Calculated properties

r2SCAN meta-GGA predicts that Al-site Ti at the [1-10] symmetric tilt Σ3 (111) grain boundary in CsCl-type IrAl (most open Al substitutional site, solute coverage 1/0.62 nm⁻²) (remark: not checked against measurements) has a ΔE_seg from a substitutional site in bulk IrAl (negative = attractive) of -0.95 eV.